* α-cristobalite SiO2(101) with 4.9 single silanols per nm², C atom (in C6H19AlN3; bonded to 3 H and N; C-N 1.48 Å; one of 2 alike) of reacted Al(NMe2)3 (turned into C6H19AlN3 (with H from the slab, on O)), coverage 0.61 per nm²: r²SCAN ΔSCF on r²SCAN+rVV10 geometries (remark: not checked against measurements; other products may be lower) ΔE_B(C 1s) relative to C bonded to 3 H and N in Al(NMe2)3(g) 0.80 eV, initial-state part of the C 1s shift (relative to C bonded to 3 H and N in gaseous Al(NMe2)3) 1.36 eV, final-state (screening) part of the C 1s shift (relative to C bonded to 3 H and N in gaseous Al(NMe2)3) -0.56 eV
* N on O's site with added F near the interface of amorphous SiO2 on amorphous InGaZnO4 (model 2), 1.5 Å into the amorphous InGaZnO4 from interface 1: HISS (remark: one site in one model; includes a wider rearrangement of the stack; not checked against measurements) energy of reaction for passivation, atoms referenced to F2 molecules, Fermi energy at midgap of a-InGaZnO4 (negative = exothermic) -2.70 eV, E_reaction (passivation by HF, −1/2 H2) at E_F = E_midgap of a-InGaZnO4, negative for exothermic 0.34 eV
* amorphous-phase Ga2O3, O atom (bonded to 3 Ga; 2.56 Å from the defect) at an O vacancy holding one H (charge +1; as H on metal; the missing O was bonded to 3 Ga; nearest metals Ga at 1.7 Å, Ga at 2.5 Å, Ga at 2.6 Å, Ga at 3.6 Å and Ga at 3.6 Å): r2SCAN (remark: such values missed their lab check; a learned potential made the glass; includes a lasting rearrangement of the glass) ¹⁷O quadrupole coupling C_Q (eQV_zz/h) 5.79 MHz, EFG asymmetry parameter η 0.09
* tetragonal (P42/nmc) ZrO2 with Ce on 6.25% of the cation sites, clamped to the polar phase's (111) plane at +3% biaxial strain, in its own lowest orientation, one quasi-random Zr30Ce2O64 cell: HSE06 on r²SCAN+rVV10 geometries (remark: not checked against measurements; the tetragonal cell is distorted, and is tetragonal only on average) theoretical band gap E_g (counting any defect levels) 4.0 eV
* Ni5Al3 (No. 65), Cl on the Al site, Al(2b) site, setting with a < b: LAK + defect scattering theory (remark: not checked against measurements) Δρ_0,avg/c in the dilute limit 32.9 μΩ cm per at.%
* gaseous AlF3(thf)⁺, doublet, in loosely held pieces, cation of: trifluoro(tetrahydrofuran)aluminium: ωB97X-D3(BJ) Hirshfeld partial charge on aluminum 0.88 e, Hirshfeld q_min(F) -0.28 e, maximum Hirshfeld atomic charge q_max(F) -0.26 e, Hirshfeld spin on Al 0.00, Hirshfeld atomic spin population of each F 0.00
* Mo5Si3 (I4/mcm), (110) surface, outer planes as cut: Mo2/Si/Mo2/Mo2Si2 at depths of 0.0/0.1/1.0/2.4 Å, axes: 9.7 × 9.7 × 4.9 Å: r²SCAN+rVV10//rev-vdW-DF2 (remark: not checked against measurements) surface formation energy (at mid-range chemical potentials) 3.2 J/m²
* (111)-oriented CaF2 surface, reaction Ca* + 2 F* + HBr(g) → Ca vacancy + CaFBr(g) + HF(g) at a top Ca atom (originally bonded to 7 F), 1.52 nm² surface cell: rev-vdW-DF2//r²SCAN+rVV10 (remark: r2SCAN+rVV10 missed its lab check on which materials etch) net reaction energy per atom removed 5.66 eV
* RuAl (Pm-3m), Mg on Al's site: r2SCAN relaxation volume in a 216-site supercell 3.0 Å^3, d_min(defect–Ru) 2.63 Å, Bader charge on the Mg point-defect atom 1.60 e
* Rh(CH2CHCH2)2* → Rh(CH2CHCH2)(CH2CHCH)* + H* on Rh(111): RPBE//rev-vdW-DF2 (remark: this method puts whole depositions too far uphill) reaction energy with each species adsorbed separately -0.34 eV
* a-GaZnO (Ga:Zn = 2:1), O atom (neighbours Ga at 1.84 Å (which has 4 O), Ga at 1.86 Å (4 O), Zn at 1.91 Å (4 O)), quenched structure 1, no defects: r2SCAN (remark: not checked against measurements; a learned potential made the glass) O 1s binding energy shift without final-state effects, relative to the O average in the defect-free film 0.24 eV
* elementary step SiBr3Cl* → SiBr2Cl* + Br* on the Si-terminated (210) surface of TiSi (cell with b < c < a): rev-vdW-DF2 (remark: not checked against measurements) reaction energy with each species adsorbed separately -1.97 eV
* bare α-Al2O3 (0001) substrate, C atom (bonded to 2 H, C and Al; C-C 1.54 Å, C-Al 1.99 Å) of intact adsorbed AlEt3, surface concentration Γ = 0.73 nm⁻²: PBEsol ΔSCF on r²SCAN+rVV10 geometries (remark: not checked against measurements; at best metastable, as a reacted form is lower) carbon 1s core-electron binding energy shift (ΔCEBE) from C bonded to 2 H, C and Al in an isolated Al(C₂H₅)₃ molecule -0.71 eV
* gas-phase ion-pair formation e⁻ + Si(OMe)2(OtBu) → Si(OMe)(OtBu)⁺ + OCH3⁻ + e⁻: ωB97M-V//ωB97X-D3(BJ) (remark: not checked against measurements) thermochemical threshold at 0 K 9.44 eV
* gas-phase silylation Ru(CH3)Cp(CO)2 + SiH4 → Ru(SiH3)(CH3)(CO)2 + CpH: ωB97X-D3(BJ) internuclear separation of the reacting Ru–C bond in the first reactant 2.25 Å, Ru–C Mayer bond order in the first reactant (reacting bond) 1.84, Hirshfeld charge of Ru in the first reactant 0.33 e, second reactant's reacting H–Si bond length 1.48 Å, Mayer bond order of the reacting H-Si bond in the second reactant 0.96
* SiI3OCH(CH2N(CH3)2)(CH3) adsorbed on Ni/Si-terminated NiSi(111): rev-vdW-DF2 (remark: this method missed its lab check on binding energies) free energy of adsorption with harmonic vibrational contributions at 200 °C and 10 Pa -0.16 eV, free energy of adsorption with harmonic vibrational contributions at 300 °C and 10 Pa 0.16 eV, free energy of adsorption with harmonic vibrational contributions at 400 °C and 10 Pa 0.48 eV